First-principles data

| Crystal | Space group | Case | Method | Density of states within about 0.4 eV of the Fermi level [states/eV per atom] |
|---|---|---|---|---|
| monoclinic Mg3Y4Ru2 | P2/m, #10 | Mg_Ru^0, calculated in a cell of 36 atoms | HSE06 | 0.641 |